1. amorphous InGaZnO4 with a low mass density of 5.53 g cm⁻³, Zn atom (bonded to 5 O; 3.80 Å from the defect) at an O vacancy (charge 0; the missing O was bonded to 2 In, 1 Ga and 1 Zn; nearest metals Zn at 1.5 Å, Ga at 1.6 Å, In at 2.3 Å, In at 2.6 Å and Zn at 3.8 Å): LAK on r2SCAN geometries (remark: such values missed their lab check; a learned potential made the glass; the sign means little, as η is near 1) ⁶⁷Zn quadrupolar coupling constant C_Q -14.4 MHz
2. amorphous 1:1:4 indium-gallium-zinc oxide, Zn atom (neighbours O at 1.91, 1.94 and 1.97 Å; H at 1.67 Å; nearest metal Zn at 2.82 Å; 1.67 Å from the defect) at an O vacancy holding two H (charge +2; as one H on metal and a hydroxyl; the missing O was bonded to 1 In and 3 Zn; nearest metals Zn at 1.9 Å, Zn at 2.0 Å, Zn at 2.4 Å, In at 2.6 Å and Ga at 3.1 Å): HSE06 on r2SCAN geometries (remark: such values missed their lab check; a learned potential made the glass) ⁶⁷Zn quadrupolar coupling constant C_Q 6.5 MHz, EFG asymmetry parameter η 0.50
3. amorphous indium zinc oxide with an atomic In:Zn ratio of 1:3, Zn atom (bonded to 4 O; 2.56 Å from the defect) at interstitial H (charge -1; as a hydroxyl; nearest metals In at 2.4 Å, Zn at 2.5 Å, Zn at 2.6 Å, Zn at 2.8 Å and Zn at 2.9 Å): LAK on r2SCAN geometries (remark: such values missed their lab check; a learned potential made the glass; it may ionize in a larger cell; metals trap two of the electrons, and in HSE06 such forms are almost never as stable as charge +1; includes a lasting rearrangement of the glass) ⁶⁷Zn quadrupolar coupling constant C_Q 22.2 MHz
4. amorphous 1:3:6 indium-gallium-zinc oxide, Zn atom (bonded to 4 O; 2.63 Å from the defect) at interstitial H (charge -1; as a hydroxyl; nearest metals Zn at 2.5 Å, Ga at 2.5 Å, In at 2.6 Å, Zn at 2.6 Å and Zn at 2.9 Å): r2SCAN (remark: such values missed their lab check; a learned potential made the glass; metals trap two of the electrons, and in HSE06 such forms are almost never as stable as charge +1; includes a lasting rearrangement of the glass) ⁶⁷Zn quadrupolar coupling constant C_Q 20.1 MHz, EFG asymmetry parameter η 0.50
5. amorphous 2:1:3 indium-gallium-zinc oxide, Zn atom (bonded to 4 O; 3.50 Å from the defect) (the lower in coupling of 2 such) at interstitial H (charge -1; as H on metal; nearest metals In at 1.8 Å, In at 2.5 Å, In at 2.9 Å, In at 3.2 Å and Zn at 3.3 Å): LAK on r2SCAN geometries (remark: such values missed their lab check; a learned potential made the glass; usually not the lowest form at this charge; the sign means little, as η is near 1) ⁶⁷Zn quadrupolar coupling constant C_Q 19.5 MHz
6. amorphous 3:2:1 indium-gallium-zinc oxide, Zn atom (bonded to 5 O; 3.95 Å from the defect) at an O vacancy (charge +2; the missing O was bonded to 4 In; nearest metals In at 2.4 Å, In at 2.6 Å, In at 2.6 Å, In at 2.7 Å and Ga at 3.8 Å): LAK on r2SCAN geometries (remark: such values missed their lab check; a learned potential made the glass) ⁶⁷Zn quadrupolar coupling constant C_Q 19.3 MHz